First-principles data

monoclinic HfO2 in P21/c, vacancy of O next to interstitial H, on the O site with 4 Hf neighbours at a mean 2.20 Å, net spin 0 μB at charge -1 and 1 μB at charge -2 by DD-r²SCAN (remark: the host also self-traps holes; such values missed their lab check) → vertical emission energy if radiative (hole capture at charge -2) 5.10 eV